DFT results

## Ca4OS3 (Pmn21)
r2SCAN results
computed band gap: 3.36 eV

## AsRhTe (Pmn21)
HSE06 results
computed band gap: 0.00 eV

## CoIrNbRu (Pmmm), biaxially strained by -1.6% in the (001) plane
PBEsol+SOC results
computed band gap: 0.00 eV

## Mo5Nb2Ti (I4/mmm)
BEEF-vdW results
computed band gap: 0.00 eV

## Mo3Nb5 (P4/mmm), at 4.5 GPa
HSE12s results
computed band gap: 0.00 eV

## MgPb2Sn2S5 (Imm2)
M06-SX results
computed band gap: 0.42 eV

## YAgSe2 (P3m1), on the lattice of YAgS2
HSE06 results
computed band gap: 2.17 eV

## AuCaMgSi2 (I-4m2)
TPSS results
computed band gap: 0.00 eV

## Ni3W4 (P6/mmm)
HSE06 results
computed band gap: 0.00 eV

## KNaN2Cl (C2/m)
HSE06 results
computed band gap: 0.00 eV

## NiSi4Zr (R-3m)
LDA (VWN) results
computed band gap: 0.00 eV

## W4S5Se3 (Pm)
r²SCAN0 results
remark: doubtful
computed band gap: 0.59 eV

## C15b CaMgNi4
OFR2 results
computed band gap: 0.00 eV

## potassium sulphite (P-3m1)
r2SCAN results
computed band gap: 5.36 eV

## Al3P2Sb (Imm2)
HSE06 results
computed band gap: 1.31 eV

## cadmium(II) oxide (F-43m)
r²SCAN0 results
computed band gap: 1.87 eV
observed: CdO (Fm-3m): optical gap 2.3 eV (undoped)

## Co2FeNPt (P4/mmm)
PBEsol results
computed band gap: 0.00 eV

## SrMgZn2Al2 (P-3m1)
r2SCAN results
computed band gap: 0.00 eV

## F6FeIn (P-1), -1.5% uniaxial deformation along [11-20]
HSE06 results
computed band gap: 5.11 eV

## BiFS (P63mc)
DD-PBE0 results
computed band gap: 2.52 eV

## Ru3RhAl4 (Pmmm)
HSE06 results
computed band gap: 0.00 eV

## S5SnZn4 (Imm2)
HSE06 results
computed band gap: 1.51 eV

## KAuCl2 (R-3m)
HSE06 results
computed band gap: 4.98 eV

## Mo3Ta2 (I4/mmm)
PBEsol+DMFT results
computed band gap: 0.00 eV